Computed values

According to PBE0-D3(BJ)//ωB97X-D3(BJ), gaseous i-C3F7OCH3 (name: heptafluoroisopropyl methyl ether) (remark: not checked against measurements) has an adiabatic EA with the anion optimized to a complex of weakly interacting fragments of 0.69 eV and a vertical electron detachment energy of the weakly bound anionic fragment complex of 4.71 eV.